Simulation summary

| Formula | Symmetry | Case | Functional | Atomic volume [Å³ per atom] |
|---|---|---|---|---|
| Zr2TaNb2Mn6Fe2Al2 | I-4 | - | r²SCAN | 15 |
| Y2CdS4 | I-4m2 | - | r2SCAN+rVV10 | 23 |
| B$_5$C$_2$ | P2$_1$/c | - | r²SCAN | 7 |
| RhPd$_2$ | P4/nmm | - | r²SCAN | 15 |
| MnGaO$_3$ | Pnma | - | r²SCAN | 10 |
| NiO$_2$ | P4$_2$/mnm | spin polarization neglected | r²SCAN | 9 |
| NaCd$_2$InS$_4$ | R32 | - | r2SCAN+rVV10 | 40 |
| V3Mn3C | Fd-3m | - | PBEsol | 11 |
| Sn$_3$GeTe$_4$ | Cm | - | r2SCAN+rVV10 | 31 |
| Al$_3$NbO$_6$ | P2$_1$/m | - | r²SCAN | 10 |
| LaMo4Sb12 | Im-3 | - | r²SCAN | 27 |
| GaSiO$_2$ | P1 | - | r²SCAN | 16 |